First-principles data

MGGAC predicts that Mn$_2$PdAu$_3$ (space group Cmmm, No. 65) has a net moment of 0.0 μB per atom.
SevenNet-l3i5 (machine-learned potential) gives V$_6$OsCo (space group Pm$\bar{3}$, No. 200) an energy of formation of -0.3 eV per atom.
DFT (r2SCAN) gives Ba$_2$SnTe$_3$ (space group C2/c, No. 15) a volume of 41 Å³ per atom.
DFT (LDA) gives Cs$_2$KVBr$_6$ (space group Fm$\bar{3}$m, No. 225) (remark: doubtful: the average over energy may be far from the value at the Fermi level itself, and can even change the other way) a density of states within about 0.2 eV of the Fermi level of 0.769 states/eV per atom.
revTPSS gives Ni$_2$Cu$_7$Sn$_3$ (space group P3m1, No. 156) (under 20 GPa) a density of states within about 0.4 eV of the Fermi level of 0.285 states/eV per atom.
MACE-MPA-0 (machine-learned potential) predicts that SnSiFe$_6$Ge$_4$ (space group P6/mmm, No. 191) has a shear modulus (Hill average) of 73.93 GPa, a Young's modulus (Hill average) of 185.6 GPa, an elastic constant C11 of 265.7 GPa, an elastic constant C12 of 110.1 GPa, an elastic constant C13 of 46.73 GPa and an elastic constant C33 of 219.2 GPa.
BEEF-vdW predicts that TiPtSn$_2$S$_8$ (space group P2/m, No. 10) (remark: doubtful: it includes the strain energy of another functional's geometry) has an energy of formation of -0.6 eV per atom.
DFT (r2SCAN) gives Ba$_2$CoNaN (space group P4/mmm, No. 123) a bulk modulus of 44 GPa.
MACE-MPA-0 (machine-learned potential) predicts that Sc$_2$Ag (space group I4/mmm, No. 139) has a shear modulus (Hill average) of 26.62 GPa, a Young's modulus (Hill average) of 68.67 GPa, an elastic constant C11 of 82.34 GPa, an elastic constant C12 of 32.48 GPa, an elastic constant C13 of 47.65 GPa and an elastic constant C33 of 69.86 GPa.
SevenNet-0 (machine-learned potential) gives Sc$_4$Co$_3$ (space group R$\bar{3}$m, No. 166) (in the unit cell of Sc$_4$Ir$_3$) a bulk modulus of 54 GPa.
DFT (PBEsol) predicts that ordered In$_{0.5}$Al$_{0.25}$Ga$_{0.25}$Se (space group P1, No. 1) has a lattice constant a of 6.167 Å, a lattice constant b of 6.279 Å, a lattice constant c of 6.840 Å, a density of 5.172 g/cm³, a mean distance to the nearest neighbour of 2.568 Å and a shortest distance from Al to its first shell of neighbours of 2.406 Å.
hybrid DFT (HSE06) gives Ga$_2$AlB$_2$N$_5$ (space group R3m, No. 160) (under 9 GPa) a computed band gap of 4.0 eV.
DFT (PBEsol) predicts that Fe5CoNi (space group R3m) (remark: doubtful) has an energy of formation of 0.1 eV per atom.
rev-vdW-DF2 gives SnSc$_2$Se$_4$ (space group R$\bar{3}$m, No. 166) an energy of formation of -1.3 eV per atom.
DFT (r2SCAN) predicts that ordered K$_{0.5}$Na$_{0.5}$CuS (space group Cm, No. 8) (Cm-ordered, unlike-pair fraction 64%) has a density of 3.538 g/cm³, a mean distance to the nearest neighbour of 2.526 Å, a lattice constant a of 7.876 Å, a lattice constant b of 17.79 Å, a lattice constant c of 3.912 Å and a β of the conventional cell of 119.8 °.
PBE+U gives Ag$_2$MnGeO$_5$ (space group P4/nmm, No. 129) a lattice constant a of 6.704 Å and a lattice constant c of 5.391 Å.